DFT results

crystal	symmetry	system	method	remark	result
NiCu$_3$Al$_4$	Cmmm, No. 65	-	BEEF-vdW	-	density of states within about 0.4 eV of the Fermi level 0.203 states/eV per atom
Ca$_4$PbTe$_5$	I4/mmm, No. 139	(100) face, 9.0 Å thick layer	HSE06	-	ionization potential 4.98 eV
HNiOCl	P6$_3$mc, No. 186	(11$\bar{2}$0) face, 8.3 Å thick layer	r2SCAN+rVV10	-	ionization potential 6.70 eV
β-ZnP$_2$	-	Bi substitutional on P (Bi$_{\mathrm{P}}$) (site 1 of 4), 1 in every 32 substituted	r²SCAN	-	substitution energy 1.94 eV
BaMg2Zn2Ge2	R-3m	Ga substituting for Ge, 1 in 8	r²SCAN	doubtful	density of states within about 0.4 eV of the Fermi level 0.241 states/eV per atom
NbSn2	I4/mmm	(100) surface, 9.1 Å film	LDA	doubtful: it includes the strain energy of another functional's geometry	surface energy 1.78 J/m²
Cs2MgSn	Cmcm	-	PBEsol	-	energy of formation -0.19 eV per atom
Rb2InBiI6	No. 146	-	MACE-MPA-0 (machine-learned potential)	-	bulk modulus 12 GPa
Bi$_3$Sb$_5$O$_{14}$	P1, No. 1	-	r²SCAN	-	mean distance from Sb to its 3 nearest neighbours 2.023 Å
Ti$_3$MoNi$_4$Si$_4$	Pm, No. 6	neutral missing Ti atom (v$_{\mathrm{Ti}}$) (site 2 of 3), 24 atoms/cell	r²SCAN	-	density of states within about 0.4 eV of the Fermi level 0.532 states/eV per atom
Y2OS2	P21/c	I substituting for S (5-fold site), 1 in 16	PBEsol	doubtful: the moment doesn't fit the electron count, so bands are partly filled on this k-mesh	net spin moment of the cell 0.849 μB; largest spin moment on one atom 0.037 μB
Co$_5$Cu$_2$	R$\bar{3}$m, No. 166	-	PBEsol	-	energy of formation 0.07 eV per atom
YMnCrSi$_2$	I$\bar{4}$m2, No. 119	Fe substitutional on Mn (Fe$_{\mathrm{Mn}}$), 1 in every 5 substituted	HSE06	doubtful: the run may have ended in a false, metastable or unconverged electronic or spin state	density of states within about 0.4 eV of the Fermi level 0.254 states/eV per atom; spin polarisation near the Fermi level -3.11 %; net spin moment of the cell 1.534 μB
Y2Zn2Al	P4/mbm	-	r2SCAN+rVV10	-	volume 21.4 Å³ per atom
RbKMn$_2$Cl$_6$	Cmmm, No. 65	-	BLYP	-	volume 26.7 Å³ per atom
Ta$_2$TiNi$_3$Al$_{18}$	C2, No. 5	-	r2SCAN+rVV10	-	density of states within about 0.4 eV of the Fermi level 0.344 states/eV per atom
BaMgAg	I4/mmm, No. 139	neutral missing Ag atom (v$_{\mathrm{Ag}}$), pure-element reservoirs, 30-atom supercell	r2SCAN+SOC	doubtful: it includes the strain energy of another functional's geometry	defect formation energy 0.90 eV
Ru$_2$Ni$_2$Cu	I4/mmm, No. 139	(110) face, 5.5 Å thick layer	r²SCAN	-	work function 4.82 eV
Cd$_2$Mg$_3$HgZn$_2$S$_8$	C2, No. 5	-	PBEsol	-	mean electron mass 0.18 electron masses
K$_3$CuC$_4$N$_4$	R3c, No. 161	B substitutional on C (B$_{\mathrm{C}}$) (2-fold site), 1 in every 8 substituted	r²SCAN	-	net spin moment of the cell 1 μB; largest spin moment on one atom 0.198 μB
Ba3Ge4	Immm	-	optB88-vdW	doubtful: it includes the strain energy of another functional's geometry	energy of formation -0.60 eV per atom
Li$_2$AgAsS$_4$	I$\bar{4}$2m, No. 121	(100) face, 13.9 Å thick layer	PBEsol	-	computed smallest direct gap 1.063 eV
Zn$_3$Se$_2$Te	Cc, No. 9	(010) face, 6.1 Å thick layer	r²SCAN	-	surface energy 0.38 J/m²
Al$_6$NP$_3$As$_2$	Pm, No. 6	-	r²SCAN	-	hole mass (harmonic mean over directions) 0.321 m_e